With LAK, we obtain for CsLiTeBr4Cl2 [C2] (remark: doubtful: it includes the strain energy of another functional's geometry) an alloy formation enthalpy from the P312 parent compounds CsLiTeCl6 and CsLiTeBr6 of -2.398 meV atom⁻¹.